DFT results

(01-1) HgTi2O5 surface in P-1, triclinic by r2SCAN → surface energy 0.5 J/m2
Hg3CdGa2S2Cl6 in P-1, triclinic by HSEsol → calculated least direct gap 3.23 eV, calculated band gap with spin-orbit coupling 3.06 eV, density 5.10 g/cm³, energy above competing phases 26 meV/atom
(112) LuYCo4 surface in Immm, orthorhombic by r2SCAN → work function 3.8 eV
K2OsO2F4 in I4/mmm, tetragonal by r2SCAN+rVV10 → bulk modulus 25 GPa
HgTe7 in P3_121, trigonal by HSE06 → calculated least direct gap 1.19 eV
FeSbO4 in I41md, temperature: 300 by Boltzmann equation in PET-OMat, on a structure that the potential relaxed and DFT didn't → share of the lattice thermal conductivity that is tunnelling between modes at 300 K by the Boltzmann equation in a learned potential 3.05 %, share of the heat-carrying phonons' scattering that is by four-phonon collisions at 300 K by the Boltzmann equation in a learned potential 3.2 %, free path beyond which half of the heat is carried at 300 K by the Boltzmann equation in a learned potential 64.0 nm, lattice thermal conductivity along a at 300 K by the Boltzmann equation in a learned potential 17.59 W/(m K), lattice thermal conductivity along b at 300 K by the Boltzmann equation in a learned potential 17.59 W/(m K), lattice thermal conductivity along c at 300 K by the Boltzmann equation in a learned potential 24.93 W/(m K)
(103) KNa3InGa3BiSb15 surface in Pm, monoclinic by r2SCAN+rVV10 (remark: may be polar) → surface energy 0.6 J/m2
SrNiO3 in C2/m, temperature: 300 by r2SCAN+U+rVV10 → lattice thermal conductivity along c at 300 K by the Boltzmann equation in r2SCAN+U 3.47 W/(m K)
molybdenum trioxide (MoO3) in R3c, rhombohedral by r2SCAN+U, at 0 K, by one route → spontaneous polarisation 99.0 μC/cm²
BaZn2O3 in Immm, orthorhombic by r2SCAN → lattice thermal conductivity in its best direction at 300 K by the Boltzmann equation in r2SCAN 4.32 W/(m K)
ZnAl2SnN4 in P-42m, tetragonal by r2SCAN → electronic permittivity by r2SCAN 5.31
FeRhO2(OH)2 in R3m by r2SCAN+rVV10 → largest atomic moment 3.87 μB, magnetisation 0.00 T, lead of parallel spins over the best other order -58 meV per magnetic atom
AgHgCd in I4mm, tetragonal by r2SCAN+rVV10 → energy of formation 0.0 eV/atom
LiAgSc2S4 in Imma by r2SCAN+rVV10 → bulk modulus 74 GPa
aluminum monotelluride (AlTe) in P6_3/mmc, hexagonal, temperature: 300, bands: hse06, carriers: electrons, doping: 19 by AMSET (r2SCAN's bands fitted to HSE06's, with spin-orbit coupling) → Seebeck coefficient with 10¹⁹ electrons per cm³ at 300 K by AMSET -370 μV/K, peak power factor with electrons at 300 K by AMSET 58.7 μW/(cm K²), peak power factor with electrons at 300 K by AMSET along the best axis 65.7 μW/(cm K²), ratio of the best axis's peak power factor with electrons at 300 K by AMSET to the worst axis's at that doping 1.5, peak figure of merit with electrons at 300 K for an assumed lattice 1.01
NaCl-type scandium monoselenide by r2SCAN → phonon-limited resistivity at 300 K 67 μΩ cm